Calculated properties

MoZrSeTe<sub>3</sub> (space group No. 156), phosphorus replacing tellurium (site 3 of 3), 1 in 12 / HSE06 (remark: doubtful: it includes the strain energy of another functional's geometry) / substitution energy: 1.33 eV